Computed values

| Compound | Space group | System | Theory | Remark | Result |
|---|---|---|---|---|---|
| Ga4SbAs3 | No. 215 | - | rSCAN | - | formation energy -0.37 eV/atom |
| Hf2Mn3CuBi3 | P63/mcm | - | DFT-PBE | - | net magnetic moment 1.10 μB/atom |
| silica | No. 5 | ε_[010] = -1%, uniaxial | MACE-MPA-0+D3(BJ) (machine-learned potential) | - | energy relative to the unstrained cell 0.359 meV/atom; uniaxial stress, positive in tension -0.661 GPa |
| LiSr2InSb2 | No. 31 | - | PET-MAD-S 1.6 (machine-learned potential) | - | formation energy -0.89 eV/atom |
| scandium aluminate | No. 161 | - | DFT-PBEsol | - | computed band gap 4.70 eV |
| Ta3SbO10 | No. 25 | - | RPBE | - | formation energy -2.22 eV/atom |
| Ta6AlGeC4 | No. 187 | - | rev-vdW-DF2 | - | density of states within about 0.4 eV of the Fermi level 0.320 states/eV per atom |
| gallium selenide | - | two-dimensional crystal | PBE0@PBE | - | computed band gap 3.66 eV |
| ZrWMo2N4 | No. 10 | (010) biaxial strain, ε = +2% | PET-MAD-S 1.6 (machine-learned potential) | - | volume 10.8 Å³/atom |
| Fe2Pt3Co3 | P4mm | +2.4% biaxial strain in the (001) plane | DFT-PBEsol | - | volume 12.7 Å³/atom |
| LuGaAl2O6 | No. 146 | - | DFT-PBE | - | formation energy -2.81 eV/atom |
| B1 potassium hydride | - | - | PBE+D3 | - | static dielectric constant 8.0 |
| Ni3SeO6 | R3 | - | PET-OMat-S (machine-learned potential) | not the ground state | shear modulus (Hill average) 81.74 GPa; Young's modulus (Hill average) 209.5 GPa; elastic constant C11 293.6 GPa; elastic constant C12 120.3 GPa; elastic constant C13 91.90 GPa; elastic constant C33 252.3 GPa |
| HfSnS4 | P-3m1 | +1.2% biaxial strain in the (0001) plane | PBE+D3(BJ) | - | strain normal to the (0001) plane -0.682 % |
| silver(II) oxide | No. 131 | (001) biaxial strain, ε = -1.6% | DFT-r2SCAN | - | lowest optical phonon at the zone centre (negative if imaginary) 112.7 cm⁻¹ |
| wurtzite GaN | P63mc | -2.4% uniaxial strain along [1-100] | DFT-PBEsol | - | mean transverse strain 0.609 % |
| WMoS2Se2 | No. 156 | - | DFT (LDA) | doubtful: it includes the strain energy of another functional's geometry | formation energy -0.85 eV/atom |
| GaBiO2Te | No. 107 | same cell size and shape as ScBiO2Te | DFT (LDA) | - | density of states within about 0.2 eV of the Fermi level 0.274 states/eV per atom |
| fluorite cadmium fluoride | - | ε_biax = +2% in the (111) plane, all other strains zero | DFT-PBE | - | mean distance to the nearest neighbour 2.381 Å; shortest distance from Cd to its first shell of neighbours 2.381 Å; longest distance from Cd to its first shell of neighbours 2.419 Å |
| Mg2TiHfO6 | No. 146 | - | MS2 | - | computed band gap 4.23 eV |
| GeTiO3 | No. 148 | - | DFT-PBEsol | - | volume 14.0 Å³/atom |
| SrGeCO | R3m | - | DFT-PBE | doubtful: it includes the strain energy of another functional's geometry | formation energy 0.20 eV/atom |
| NaCuS | No. 129 | (001) biaxial strain, ε = +2% | DFT (LDA) | - | hole mass (harmonic mean over directions) 0.297 m_e; energy relative to the unstrained cell 3.820 meV/atom; mean in-plane stress, positive in tension 2.004 GPa |
| Ca2TiSnO6 | No. 123 | - | MACE-MPA-0 (machine-learned potential) | - | elastic constant C44 82.16 GPa; Poisson's ratio (Hill average) 0.269; longitudinal speed of sound in a polycrystal 8.034 km/s; transverse speed of sound in a polycrystal 4.514 km/s; elastic Debye temperature 642.9 K |
| TiVSe2Te2 | - | two-dimensional crystal, -2% in-plane biaxial strain | DFT (LDA) | doubtful | work function 4.68 eV |
| HfZrTiO6 | No. 156 | - | DFT-r2SCAN | - | volume 10.3 Å³/atom |
| Cd2SSe | No. 166 | - | DFT-PBE | - | formation energy -0.49 eV/atom |
| BaSrO2 | No. 123 | - | rigid-ion Morse (force field) | without LO-TO splitting | highest zone-center phonon frequency 423 cm-1 |
| MgCd2Zn2O5 | C2/m | -2.25% uniaxial strain along [100] | DFT-PBE | - | mean electron effective mass 0.16 m_e |
| GeSi7 | No. 146 | (0001) biaxial strain, ε = -0.5% | Tersoff (force field) | - | energy relative to the unstrained cell 0.472 meV/atom; mean in-plane stress, positive in tension -0.809 GPa |
| Hg2Cd2S3Se | No. 156 | - | PET-OMAD-S (machine-learned potential) | - | formation energy -0.40 eV/atom |
| ZrSiO4 | C2221 | on the lattice of GeSiO4 | DFT-PBE | - | hole mass (harmonic mean over directions) 2.886 m_e |